First-principles data

Within PBEsol, In2Al4P3Sb3 [#156] is found to have a cell volume per atom of 26.3 Å^3/atom.